When SnGeSe2S2 (C2) is calculated with PBE+D3(BJ), the conduction-band effective mass is 0.27 m_e.
When a neutral Pt vacancy in PtSn4 (C2/c) (30-atom cell) is calculated with r²SCAN, the mean density of states in a window of roughly ±0.4 eV centred on EF is 0.372 states/eV per atom.